Calculated properties

With GGA-PBE, we obtain for M-type LuTaO4 (C2/c) (-1% biaxial strain in the (010) plane) a longest distance from Lu to its first shell of neighbours of 2.433 Å and a strain normal to the (010) plane of 0.769 %. With GGA-PBEsol, we obtain for orthorhombic GaLuPAs (Pmm2, orthorhombic) a longest distance from Lu to its first shell of neighbours of 2.693 Å.